Simulation summary

Compound, Symmetry, System, Theory, Remark, A_iso(⁷⁵As) [MHz], Axial component T of the As-75 hyperfine tensor (A∥ = a_iso + 2T) [MHz]
zinc blende gallium monoarsenide, F-43m, "C_As-Ga_As pair, charge 0, spin 1/2, about Cs symmetry, nucleus: As with 4 Ga at 2.45 to 2.47 Å, 4.02 Å from the atom with the most spin, mean of 2 alike", DFT-HSE06, probably depends on the cell's size; the isotropic part lacks core polarization; in a test radical the isotropic part was over 25% off the all-electron value, 32.1, 24.0